Simulation summary

According to DFT-r2SCAN, an O vacancy (charge +1; the missing O was bonded to 2 In and 1 Ga; nearest metals Ga at 1.8 Å, In at 2.3 Å, In at 2.4 Å, Ga at 3.2 Å and In at 3.4 Å) in low-density a-InGaZnO4 model with ρ = 5.24 g·cm⁻³ (remark: not checked against measurements; a learned potential made the glass; this form is never the stable one in HSE06) has an rms width of the whole ESR spectrum from In, Ga and H hyperfine coupling of 87.7 mT, a square root of the second central moment of the full EPR spectrum due to In, Ga and H hyperfine interactions without the nucleus contributing most of 22.8 mT and a participation ratio (PR) of the spin density as a fraction of a roughly 170-atom cell of 0.034.
At the rev-vdW-DF2 level, C2H4 adsorbed on Si-terminated ZrSi2(021) (axes c < a < b) (remark: this method missed its lab check) shows an adsorption energy ΔE_ads (exothermic negative) of -1.25 eV and a formation energy relative to CH4(g) and H2(g) of 1.10 eV.